CdBe2O3 (space group Cmc21)
functional: DFT (r2SCAN)
formation energy from the elements: -2.35 eV/atom

triclinic Mg₄HfTa₃O₁₀ (space group #2), spin polarisation off
functional: DFT (r2SCAN)
formation energy from the elements: -2.86 eV/atom

tetragonal Ge₂SiS₆ (space group #122)
functional: r2SCAN+rVV10
formation energy from the elements: -0.52 eV/atom

tetragonal Mn₆Fe (space group #139)
functional: DFT (r2SCAN)
formation energy from the elements: 0.03 eV/atom

BiTaCl8 (space group Pnma)
functional: rev-vdW-DF2
formation energy from the elements: -1.31 eV/atom

monoclinic MnVSe₃F (space group #8)
functional: r2SCAN+rVV10
formation energy from the elements: -1.31 eV/atom

monoclinic Ge₂WSe₇ (space group #5)
functional: r2SCAN+rVV10
formation energy from the elements: -0.31 eV/atom

rhombohedral LaZr₃N₅ (space group #160)
functional: DFT (r2SCAN)
formation energy from the elements: -1.69 eV/atom

trigonal Cu₃In₂Sb₄ (space group #143)
functional: r2SCAN+rVV10
formation energy from the elements: -0.04 eV/atom

hexagonal Ru₂AgGe (space group #194)
functional: DFT (r2SCAN)
formation energy from the elements: 0.24 eV/atom

BaNiTe3 (space group P21/m)
functional: r2SCAN+rVV10
formation energy from the elements: -0.91 eV/atom

hexagonal ThCo₄Si (space group #187)
functional: DFT (r2SCAN)
formation energy from the elements: -0.22 eV/atom

MgSc2ZrO6 (space group Ibca)
functional: DFT (r2SCAN)
formation energy from the elements: -3.63 eV/atom

rhombohedral LiPtSn₂ (space group #166), spin polarisation off
functional: DFT (r2SCAN)
formation energy from the elements: -0.54 eV/atom

rhombohedral Sc₂Fe₃Co (space group #166)
functional: DFT (r2SCAN)
formation energy from the elements: -0.25 eV/atom

rhombohedral NaSb₅O₁₂ (space group #160), spin polarisation off
functional: DFT (r2SCAN)
formation energy from the elements: -1.49 eV/atom

tetragonal Ca₃Sc (space group #123)
functional: DFT (r2SCAN)
formation energy from the elements: 0.20 eV/atom

trigonal LiZnScN₂ (space group #156)
functional: DFT (r2SCAN)
formation energy from the elements: -1.05 eV/atom

K2Ba2SCl4 (space group I4/mmm)
functional: DFT (r2SCAN)
formation energy from the elements: -2.34 eV/atom

Sr3SnOSe4 (space group Pca21)
functional: DFT (r2SCAN)
formation energy from the elements: -1.95 eV/atom

tetragonal BaCo₄N₂ (space group #119)
functional: DFT (r2SCAN)
formation energy from the elements: 0.01 eV/atom

triclinic BiTiO₃ (space group #2)
functional: r2SCAN+U+rVV10
formation energy from the elements: -2.43 eV/atom

tetragonal Sr₃Y₂Si₃ (space group #127)
functional: DFT (r2SCAN)
formation energy from the elements: -0.56 eV/atom

cubic CaNi₄O₈ (space group #216), spin polarisation off
functional: DFT (r2SCAN)
formation energy from the elements: -1.21 eV/atom

YC3N5 (space group Pmmn)
functional: r2SCAN+rVV10
formation energy from the elements: -0.39 eV/atom

In2MoO5 (space group Cmcm)
functional: r2SCAN+U
formation energy from the elements: -1.89 eV/atom

MnP-type IrSi
functional: revTPSS
formation energy from the elements: -0.72 eV/atom
measured: formation enthalpy = -128 kJ/mol (298 K)

tetragonal BaYGe₂ (space group #123)
functional: DFT (r2SCAN)
formation energy from the elements: -0.64 eV/atom

orthorhombic V₂SiO₅ (space group #70)
functional: r2SCAN+U
formation energy from the elements: -2.75 eV/atom

hexagonal Ag₃PtSbTe₄ (space group #194)
functional: r2SCAN+rVV10
formation energy from the elements: -0.04 eV/atom

orthorhombic Fe₄O₅ (space group #63)
functional: r2SCAN+U
formation energy from the elements: -1.54 eV/atom

ZrNb2O7 (space group C2/c)
functional: DFT (r2SCAN)
formation energy from the elements: -3.13 eV/atom